- IrPdB [Fdd2], r2SCAN structure, axes c < a < b: r²SCAN+SOC ballistic-limit conductance per cross-sectional area, current crossing the (111) plane 0.426 ×10¹⁵ S/m²